## atomic carbon on the Ni-terminated (100) surface of δ-Ni2Si (lattice axes b < a < c), precovered with 13.4 Si atoms per nm², A = 1.05 nm²
RPBE//rev-vdW-DF2 results
remark: the same calculation in rev-vdW-DF2 missed its lab check on clean surfaces
formation energy relative to CH4(g) and H2(g): 2.24 eV
ΔE_ads relative to the clean surface (positive = weaker adsorption): -0.57 eV

## OH on Al/Cu-terminated θ-CuAl2(101)
RPBE//rev-vdW-DF2 results
remark: the same calculation in rev-vdW-DF2 missed its lab check
formation energy relative to H2O(g) and H2(g): -0.86 eV

## Al(CH3CH(CH2)CH3)(dmap) adsorbed on Al-terminated Ni2Al3(10-11), dmap: 1-dimethylamino-2-propoxide
RPBE//rev-vdW-DF2 results
remark: the same calculation in rev-vdW-DF2 missed its lab check
formation energy (reference states: Al(s), CH4(g), H2O(g), NH3(g), H2(g)): 7.19 eV

## NH2 adsorbed on Mo(321) precovered with 3.0 (CH3)3CN per nm², 1.67 nm² cell
r2SCAN+rVV10//rev-vdW-DF2 results
remark: the same calculation in rev-vdW-DF2 missed its lab check on clean surfaces; the layer has a lower arrangement that the search missed; the search may have missed a lower arrangement of the layer
formation energy relative to NH3(g) and H2(g): -1.68 eV

## Ga_Al defect near the interface between amorphous Al2O3 and the amorphous InGaZnO4 beneath it, 4.9 Å into the amorphous Al2O3 from interface 2, at a site bonded to 5 O, Fermi level at the VBM of amorphous InGaZnO4, against α-Ga and fcc Al
HISS results
remark: one site in one model; a hybrid's energy for a metal is a doubtful reference; not checked against measurements
ΔH_f (q = 0): 3.13 eV

## HCOO adsorbed on Rh(211) precovered with 1.7 (MeCp) per nm², 1.78 nm² cell
RPBE//rev-vdW-DF2 results
remark: the same calculation in rev-vdW-DF2 missed its lab check on clean surfaces; the layer has a lower arrangement that the search missed
E_form (ref. H2O(g), CH4(g), H2(g)): 1.31 eV

## adsorbed CH3CH(CH3)C(CH3)CH3 on Al/Ru-terminated RuAl(110)
r2SCAN+rVV10//rev-vdW-DF2 results
remark: the same calculation in rev-vdW-DF2 missed its lab check; some starts fell apart, so it may be short-lived; the slab's lower magnetic state isn't used
formation energy relative to CH4(g) and H2(g): 3.55 eV

## Si vacancy near the interface of nitridated SiO2 with the polar faces of 4H-SiC, 0.6 Å into the 4H-SiC from interface 1, the Si face, (0001), of 4H-SiC against nitrided SiO2, at a site bonded to 3 C + 1 N, Fermi level at the VBM of 4H-SiC, against Si
HSE results
remark: one site in one model; not checked against measurements
ΔH_f (q = -2): 11.90 eV
ΔH_f (q = -3): 14.87 eV
ΔH_f (q = -4): 18.37 eV

## CHCHCCHCH/NiAl(100) (Al-terminated)
r2SCAN+rVV10//rev-vdW-DF2 results
remark: the same calculation in rev-vdW-DF2 missed its lab check
formation energy relative to CH4(g) and H2(g): 4.24 eV

## interstitial H near the Ge(001)/Al2O3 interface, 0.3 Å into the Ge from interface 2, the lower (001) face of Ge against Al2O3, bonded to 1 O at charge +1, bonded to 1 O at charge -1, Fermi level at the VBM of Ge, against H2 molecules
r²SCAN results
remark: one site in one model; not checked against measurements
ΔH_f (q = +1): -0.30 eV

## CCHCHCC adsorbed on Al-terminated D023-ZrAl3(110)
r2SCAN+rVV10//rev-vdW-DF2 results
remark: the same calculation in rev-vdW-DF2 missed its lab check
formation energy relative to CH4(g) and H2(g): 7.60 eV

## interstitial O near the interface of Al2SiO5 on GaN(0001), 3.1 Å into the amorphous Al2SiO5 from interface 2, the N face, (000-1), of GaN against Al2SiO5, bonded to 1 Al + 1 O at charge +1, bonded to 1 Al + 1 Si at charge -2, Fermi level at the VBM of GaN, against O2 molecules
HISS results
remark: one site in one model; the defect moves or rebonds away from this site; not checked against measurements
ΔH_f (q = -1): 3.16 eV